DFT results

D022 VPd3 (I4/mmm) (+4.5% shear strain between [100] and [001]) was studied in PBEsol, where its min. optical phonon freq. at Γ (imag. as negative) equals 139.8 1/cm.

Mo4Si2CN (P-3m1, No. 164) was studied in HISS, where its min. optical phonon freq. at Γ (imag. as negative) equals -152.9 1/cm.